DFT results

When Sr on Zr's site next to a vacancy of O in monoclinic ZrO2 (P21/c) (charge +1, spin 1/2, on the O site with 3 Zr at a mean 2.09 Å, about C1 symmetry, nucleus: Zr with 7 O at 2.02 to 2.38 Å, 2.34 Å from the atom with the most spin) is calculated with r2SCAN on HSE06 geometries (remark: this charge is never the stable one), the C_Q(⁹¹Zr) is -35.2 MHz and the Voronoi atomic spin population ρ is -0.010 electrons.